Computed values

Cu4NaK3S4 [C2/m, monoclinic] / r2SCAN / volume: 20.6 Å³ per atom
PbInTe [C2/m, monoclinic] / rVV10 / volume: 39.5 Å³ per atom